According to r2SCAN+rVV10, Cd substituting for Pd (10-fold site) in ScPdSn in P-62c (1 in 12) (remark: doubtful) has a substitution energy of 1.51 eV.

At the HSE06 level, an antimony dopant on an iridium site in post-perovskite CaIrO₃ (sublattice concentration 1/6) (remark: doubtful: it includes the strain energy of another functional's geometry) shows a substitution energy of -2.80 eV.

According to r2SCAN+D3(BJ)-ATM, an antimony dopant on a tungsten site (site 1 of 2) in SnW₂MoS₈ in Pmm2 (sublattice concentration 1/4) has a substitution energy of 3.93 eV.

At the r2SCAN+D3(BJ)-ATM level, a cesium dopant on a rubidium site (site 1 of 2) in Rb₂Mo₃As₃ in P6̄m2 (sublattice concentration 1/8) shows a substitution energy of -0.09 eV.

According to HSE06, an arsenic dopant on a cobalt site in Ta₂Co in I4/mcm (sublattice concentration 1/8) has a substitution energy of -1.99 eV.

According to HSE06, an arsenic dopant on a germanium site (9-fold site) in LaNi₆Ge₄ in P6̄m2 (sublattice concentration 1/12) (remark: doubtful: it includes the strain energy of another functional's geometry) has a substitution energy of -0.18 eV.

At the LDA level, P substituting for N (site 2 of 5) in AlN in R3m (1 in 35) (remark: doubtful: it includes the strain energy of another functional's geometry) shows a substitution energy of 5.09 eV.

According to rVV10, a tin dopant on an arsenic site in ScAsS₃ in Pnma (sublattice concentration 1/8) has a substitution energy of -0.37 eV.

At the MS-B86bl level, a carbon dopant on a boron site in Sc₂TiRh₅B₂ in P4/mbm (sublattice concentration 1/8) (remark: doubtful: it includes the strain energy of another functional's geometry) shows a substitution energy of 2.32 eV.

At the HSE06 level, As substituting for Se in Sn3SeTe2 in P-3m1 (1 in 4) (remark: doubtful: it includes the strain energy of another functional's geometry) shows a substitution energy of 0.87 eV.

According to GGA-PBEsol, a bromine dopant on a tellurium site in Sc₂AsTe in R3̄m (sublattice concentration 1/7) has a substitution energy of 0.03 eV.

At the r2SCAN+SOC level, Sn substituting for Ge in ZrPdGe in Pnma (1 in 8) (remark: doubtful: it includes the strain energy of another functional's geometry) shows a substitution energy of 0.87 eV.

According to HSE06, W substituting for Sc in ScHfZr2N in P2/m (1 in 6) has a substitution energy of 0.46 eV.

At the SevenNet-l3i5 (machine-learned potential) level, a cobalt dopant on a lithium site in K₂LiSb in Cmcm (sublattice concentration 1/8) shows a substitution energy of 1.85 eV.

According to LDA, a niobium dopant on a tellurium site in Sc₂MnTeO₈ in Cmmm (sublattice concentration 1/4) (remark: doubtful: it includes the strain energy of another functional's geometry) has a substitution energy of -4.58 eV.

According to r2SCAN+D4, Te substituting for Se (next to 4 Ca) in BaCa2MgSe4 in Cmcm (1 in 16) (remark: doubtful: it includes the strain energy of another functional's geometry) has a substitution energy of 0.68 eV.

According to TM, Si substituting for Al (site 1 of 3) in PtCuAl6 in Pmmm (1 in 24) has a substitution energy of 0.15 eV.

According to SevenNet-0 (machine-learned potential), an indium dopant on a silicon site (6-fold site) in Sn₂GeSi₃N₈ in C2/m (sublattice concentration 1/6) has a substitution energy of 2.83 eV.

According to GGA-PBEsol, Pt substituting for Co (next to 4 Mn and 8 Ni) in MnFeCo2Ni4 in P4/mmm (1 in 8) has a substitution energy of -0.58 eV.

According to r2SCAN+rVV10, an iron dopant on a gold site in Ni₃AuO in Pm3̄m (sublattice concentration 1/7) has a substitution energy of 0.27 eV.

According to SevenNet-l3i5 (machine-learned potential), a zinc dopant on a platinum site in SrPtGa₃ in I4mm (sublattice concentration 1/5) has a substitution energy of 1.41 eV.

At the GGA-PBEsol level, a bismuth dopant on a lead site in La₃PbC in R3̄m (sublattice concentration 1/7) shows a substitution energy of -0.47 eV.

According to GGA-PBEsol, a cadmium dopant on a copper site (next to 6 Ag and 6 Cu) in Ag₂Cu₃ in P4₂/m (sublattice concentration 1/18) has a substitution energy of -0.07 eV.

At the MACE-MPA-0 (machine-learned potential) level, Na substituting for Ca in BaCaS2 in P63/mmc (1 in 8) shows a substitution energy of 2.38 eV.